Simulation summary

| Crystal | Symmetry | System | Theory | Binding energy from the valence band top [eV] |
|---|---|---|---|---|
| KInP2S7 | C2 | S 2p3/2 core level | hybrid DFT (HSE06) | 160.45 |